Simulation summary

Calculations on Nb(CH3)Cl adspecies on the Si termination of NbSi2(10-12) with RPBE//rev-vdW-DF2 (remark: the same calculation in rev-vdW-DF2 missed its lab check) yield a formation energy (against Nb(s), CH4(g), HCl(g) and H2(g)) of -0.91 eV.
Calculations on F on O's site in amorphous In-Zn oxide (In:Zn = 1:1) (at an O site originally bonded to Zn at 1.87 Å, Zn at 1.95 Å, In at 2.03 Å, Fermi level at the conduction band minimum, against ½F2 and ½O2) with r2SCAN (remark: a learned potential made the glass; not checked against measurements; one site in one model; in a larger cell the conduction band may take its electrons) yield a formation energy (charge -1) of -0.24 eV.